Calculated properties

Formula & Symmetry & System & Theory & Result \\
\hline
anti-CdI2-type dititanium monoxide & P$\bar{3}$m1, trigonal & - & TM & DOS within ~0.4 eV of E$_F$ 0.395 states/eV per atom \\
PtPd6Ag & P4/mmm & Fe substituting for Pt, 1 in 4 & DFT (PBEsol) & DOS within ~0.4 eV of E$_F$ 1.312 states/eV per atom; DOS spin polarization near E$_F$ -6.63 %; total magnetic moment per cell 6.957 μB; maximum spin magnetic moment on a single atom 3.403 μB \\
A15 Mo$_3$Pt & Pm$\bar{3}$n, cubic & - & rev-vdW-DF2 & DOS within ~0.4 eV of E$_F$ 0.978 states/eV per atom \\
TaNb$_3$C$_2$ & Pmn2$_1$, orthorhombic & neutral vacant carbon site (next to 4 Nb and 2 Ta), 24-atom cell & DFT-LDA & DOS within ~0.4 eV of E$_F$ 0.564 states/eV per atom \\